Simulation summary

According to HSE06 on r2SCAN geometries, an O atom (bonded to 1 In and 2 Ga; 3.62 Å from the defect) at interstitial H (charge -1; as H on metal; nearest metals Ga at 1.8 Å, In at 2.0 Å, In at 2.1 Å, Ga at 3.0 Å and Ga at 3.6 Å) in amorphous In-Ga mixed oxide with a molar In-to-Ga ratio of 1:2 (remark: such values missed their lab check; a learned potential made the glass; usually not the lowest form at this charge) has a nuclear quadrupole coupling constant C_Q of ¹⁷O of 5.33 MHz.
At the one-shot HSE06 on r2SCAN+rVV10 orbitals and geometries level, a slab model of the tetragonal Hf0.5Zr0.5O2 (101) surface (P42/nmc, free-standing, 3 cation layers) (3.6 × 3.6 × 5.2 Å indexing cell, Hf,Zr alternating planes, laterally relaxed, areas of the bulk-cut cell, bare) (remark: not checked against measurements; the k-mesh can miss a band edge) shows a surface ionization potential on the side where the vacuum level lies higher of 8.20 eV, an E_vac − E_VBM at the surface with the lower E_vac of 8.17 eV, an EA (higher-vacuum-level surface) of 2.48 eV and a depth of the conduction band minimum below the lower of the two surface vacuum levels of 2.45 eV.
According to HSE06 on r2SCAN geometries, an In atom (neighbours O at 2.10, 2.16, 2.16, 2.45 and 2.47 Å; H at 1.83 Å; nearest metal Zn at 3.03 Å; 1.83 Å from the defect) at an O vacancy holding two H (charge 0; as two H on metals; the missing O was bonded to 4 In; nearest metals In at 2.2 Å, In at 2.3 Å, In at 2.4 Å, In at 2.8 Å and Zn at 3.0 Å) in amorphous In-Ga-Zn-O (In:Ga:Zn = 2:1:3) (remark: such values missed their lab check, which had only other elements; a learned potential made the glass) has a ¹¹⁵In NMR quadrupolar coupling parameter C_Q of 226 MHz and a quadrupolar asymmetry of 0.72.
According to DFT-LDA, Sr-doped wurtzite Zn0.67Mg0.33O with Sr on 16.7% of cation sites (zero stress, one Zn24Mg16Sr8O48 SQS supercell, coherent switching path through the planar layered-hexagonal structure) (remark: not checked against measurements) has a barrier height for polarization switching of 62.6 meV per formula unit, a relative energy of the reversed state (initial state = 0, dopants not redistributed) of -5.5 meV per formula unit and a ferroelectric polarization Ps along c, half of the total reversal 2P_s of 73.3 μC/cm2.